First-principles data

## cubic Fe5Al8 in I-43m, Pd at the Al position (12-fold site), 1 of 16 replaced
PBEsol results
substitution energy E_sub: -0.34 eV